Simulation summary

clean (110) surface of tungsten, bis(ethylcyclopentadienyl)ruthenium adsorbed on a full inhibitor layer of butanethiol (bound by BuSH → C4H9* + S* + ½ H2; 2.7 per nm²), less one molecule per cell,, 1.48 nm² of surface per supercell by r2SCAN+rVV10 (remark: not checked against measurements) → molecular ΔE_ads (negative for binding) -1.56 eV
amorphous SiO2 dried to 1.4 free OH per nm², with strained Si atoms exposed, (tert-butyl)phosphine adsorbed, 1.45 nm² of surface per supercell by ωB97M-V//r2SCAN+rVV10 (remark: not checked against measurements; one patch of a glass that a learned potential made; the slab has a lower form) → molecular ΔE_ads (negative for binding) -1.20 eV
bare Cu(111), (cyclopentadienyl)tris(dimethylamido)hafnium adsorbed on a full inhibitor layer of hexafluoroacetylacetone (enol) (bound by Hhfac → C5HO2F6* + ½ H2; 2.7 per nm²), less one molecule per cell,, 1.48 nm² cell by optB88-vdW//r2SCAN+rVV10 (remark: not checked against measurements; the inhibitors move aside, over an unknown barrier) → molecular ΔE_ads (negative for binding) -1.43 eV
a-Si3N4 surface bearing 4.3 NH2 groups and 4.3 NH groups per nm², trimethylaluminium adsorbed, 1.16 nm² of surface per supercell by r2SCAN+rVV10 (remark: not checked against measurements; one patch of a glass that a learned potential made; the slab has a lower form) → molecular ΔE_ads (negative for binding) -1.66 eV
clean a-Al2O3 surface, tetrakis(dimethylamido)hafnium adsorbed on a full inhibitor layer of (dimethylamino)trimethylsilane (bound by SiMe3(NMe2) → SiC4H12N* + CH3*; 0.9 per nm²), 1.11 nm² of surface per supercell by HSE06-D3(BJ)//r2SCAN+rVV10 (remark: not checked against measurements; one patch of a glass that a learned potential made) → molecular ΔE_ads (negative for binding) -1.30 eV
pristine TiN(100), HfCl4 adsorbed on a full inhibitor layer of acetylacetone (enol) (bound by Hacac → C5H7O2* + ½ H2; 3.4 per nm²), 1.78 nm² of surface per supercell by rev-vdW-DF2//r2SCAN+rVV10 (remark: not checked against measurements) → molecular ΔE_ads (negative for binding) -0.33 eV
bare Ru(0001), RuO4 adsorbed on a full inhibitor layer of isopropanol (bound by iPrOH → C3H7O* + ½ H2; 3.8 per nm²), less one molecule per cell,, 1.57 nm² cell by optB88-vdW//r2SCAN+rVV10 (remark: not checked against measurements) → molecular ΔE_ads (negative for binding) -4.25 eV
clean (111) surface of platinum, acetic acid adsorbed, 1.07 nm² of surface per supercell by RPBE//r2SCAN+rVV10 (remark: not checked against measurements; its electronic state is in doubt) → molecular ΔE_ads (negative for binding) 0.07 eV
amorphous TiO2 with 4.1 OH per nm², tetrakis(dimethylamido)hafnium adsorbed on a full inhibitor layer of pyridine (bound by pyridine + H* → C5H6N*; 1.4 per nm²), 1.46 nm² cell by optB88-vdW//r2SCAN+rVV10 (remark: not checked against measurements; one patch of a glass that a learned potential made; the reference layer relaxed to a lower form) → molecular ΔE_ads (negative for binding) -1.90 eV
clean (110) surface of molybdenum, Mo(CO)6 adsorbed on a full inhibitor layer of C6H6 (bound by C6H6 → C6H5* + ½ H2; 2.6 per nm²), less one molecule per cell,, 1.54 nm² of surface per supercell by rev-vdW-DF2//r2SCAN+rVV10 (remark: not checked against measurements; the adsorbed molecule has taken so much charge that it has all but reacted) → molecular ΔE_ads (negative for binding) -4.29 eV
amorphous HfO2 with 6.7 OH per 100 Å² of surface, (cyclopentadienyl)tris(dimethylamido)hafnium adsorbed on a full inhibitor layer of aniline (bound by aniline + OH* → C6H6N* + H2O; 4.2 per nm²), 1.19 nm² of surface per supercell by HSE06-D3(BJ)//r2SCAN+rVV10 (remark: not checked against measurements; one patch of a glass that a learned potential made) → molecular ΔE_ads (negative for binding) -0.79 eV